When the (11-20) surface of CdHgZn3S5 (space group R3m) (3.9 Å film) is calculated with GGA-PBE, the ionization energy is 6.03 eV.

When V substituting for Mo (site 1 of 2) in NbWMo2S8 (space group Pmm2) (1 in 4) is calculated with revPBE (remark: doubtful), the density of states within about 0.4 eV of the Fermi level is 0.310 states/eV per atom.

As measured, bulk ZnTe (F-43m) has a band gap of 2.2 eV (approximate). We ran GGA-PBEsol on a hexagonal ZnTe(10-10) slab (space group P63mc, hexagonal) (film 11.1 angstroms in thickness) and found that its calculated smallest direct gap is 1.295 eV.

We ran GGA-PBE on the (111) surface of L12 Ni3Fe (space group Pm-3m) (10.2 Å film) and found that its magnetic moment is 1.26 μB per atom.

We ran DFT-LDA on a cubic ZrOS(001) slab (film 8.5 angstroms in thickness) (remark: doubtful: it includes the strain energy of another functional's geometry) and found that its surface energy is 1.66 J/m².

We ran GGA-PBE on neutral Va(Zr) in tetragonal CuZr2Se4 (space group I41/amd, tetragonal) (28-atom supercell, elemental reference states) (remark: doubtful: it includes the strain energy of another functional's geometry) and found that its formation energy is 3.04 eV.

When a neutral Al-on-In antisite in ScInAl2N4 (space group P2/m) (32-atom cell) is calculated with r2SCAN+rVV10, the calculated widest gap near the Fermi level is 2.319 eV and the calculated gap between filled and empty levels is 2.319 eV.

We ran PBE+D3(BJ) on trigonal GaInPAs (space group P3m1, trigonal) and found that its volume is 24.2 Å³ per atom.